| Compound | Space group | System | Functional | Remark | Formation energy [eV/atom] | measured |
|---|---|---|---|---|---|---|
| cubic perovskite MgCsF₃ | - | - | DFT (PBEsol) | - | -3.20 | - |
| RuVSi | F4̄3m, No. 216 | - | DFT-LDA | - | -0.25 | - |
| Cu₂LiGe | Fm3̄m, No. 225 | - | MS2 | - | -0.19 | - |
| W₂Nb | I4/mmm, No. 139 | - | PET-MAD-S 1.6 (machine-learned potential) | - | -0.03 | - |
| Al₂GaPN₂ | P3m1, No. 156 | - | PET-OMAD-S (machine-learned potential) | - | -0.64 | - |
| Nb3Al5 | P4/mmm | - | PET-OMat-S (machine-learned potential) | - | -0.30 | - |
| ZnBeS₂ | P3m1, No. 156 | - | SevenNet-0 (machine-learned potential) | - | -0.88 | - |
| TiHfCN | P4/mmm, No. 123 | - | DFT (PBEsol) | - | -1.45 | - |
| AlYScN₃ | P3m1, No. 156 | - | r2SCAN meta-GGA | - | -1.73 | - |
| AlLiGe | P4/nmm, No. 129 | - | PW91 | - | -0.26 | - |
| PbMg₃Se₄ | P4̄3m, No. 215 | - | PET-OMat-S+D3(BJ) (machine-learned potential) | - | -0.94 | - |
| Ti2RhCu | P4mm | - | DFT (PBE) | doubtful: it includes the strain energy of another functional's geometry | -0.35 | - |
| Li4I3Cl | Pm-3m | - | DFT (PBEsol) | - | -1.46 | - |
| ordered Mg₂Si₀.₂₅Ge₀.₇₅ | Pm3̄m, No. 221 | - | r2SCAN meta-GGA | - | -0.31 | - |
| TiPbS₃ | P4mm, No. 99 | - | DFT (PBEsol) | - | -0.94 | - |
| BiLa₄Sb₃ | Pm3̄m, No. 221 | - | SCAN | doubtful: it includes the strain energy of another functional's geometry | -1.37 | - |
| InScYN₃ | P3m1, No. 156 | - | PET-OMAD-S (machine-learned potential) | - | -1.24 | - |
| ZnCa₂As₂ | I4/mmm, No. 139 | - | DFT (PBEsol) | - | -0.80 | - |
| MoVC | R3m, No. 160 | - | DFT (PBEsol) | - | -0.29 | - |
| ZnTeO₄ | P2/c, No. 13 | - | r2SCAN meta-GGA | - | -1.31 | - |
| cubic Laves phase Al₂La | - | - | DFT-LDA | - | -0.51 | formation enthalpy = -36 kcal/mol (298 K) |
| PdZrSi | F4̄3m, No. 216 | - | r2SCAN meta-GGA | - | -0.85 | - |
| Ag2InGe | P4/mmm | - | DFT-LDA | - | 0.11 | - |
| defect chalcopyrite Al₂HgTe₄ | - | - | SCAN | doubtful: it includes the strain energy of another functional's geometry | -0.44 | - |
| ZrNbC2 | Pmmn | 2 + 2 superlattice | DFT (PBEsol) | - | -0.79 | - |
| NbWSi₄ | P4/mmm, No. 123 | - | PET-OMAD-S (machine-learned potential) | - | -0.51 | - |
| HfZr₂CN₂ | I4/mmm, No. 139 | - | DFT-LDA | - | -1.83 | - |
| AlSc₂C₂ | I4/mmm, No. 139 | - | r²SCAN+rVV10 | - | -0.59 | - |
| NbC | Cmcm, No. 63 | - | DFT (PBEsol) | - | -0.26 | NbC (NaCl type, Fm-3m): formation enthalpy = -33 kcal/mol, or -0.716 eV/atom (298 K) |
| AlB2-type VB2 | P6/mmm | - | DFT (PBE) | - | -0.73 | formation enthalpy = -203.9 kJ/mol (hexagonal) |
| MoNb | P4/mmm, No. 123 | SL with (m, n) = (3, 3) | DFT (PBEsol) | - | -0.07 | - |
| tetragonal TlInSe2 | I4/mcm | - | PET-OMAD-S (machine-learned potential) | - | -0.49 | - |